DFT results

1. orthorhombic Cd4Zn3Te7 (Imm2), neutral Cd monovacancy (site 3 of 4), supercell size: 28 atoms, reference: pure elements: DFT-HSE06 (remark: doubtful: it includes the strain energy of another functional's geometry) defect formation energy 3.35 eV
2. Ca2Y3S6 (C2/m), neutral Ca-on-Y antisite (site 1 of 2), 33-atom cell, from the pure elements: DFT-r2SCAN defect formation energy -0.12 eV
3. tetragonal Sr4ZnIn (P4/mmm), neutral Sr monovacancy (13-fold site), supercell size: 24 atoms, reference: pure elements: PET-OMAD-S (machine-learned potential) defect formation energy 1.16 eV
4. CuGaSi2O6 (R3), neutral O vacancy (next to 1 Ga and 2 Si), 40-atom cell, from the pure elements: DFT-r2SCAN defect formation energy 4.89 eV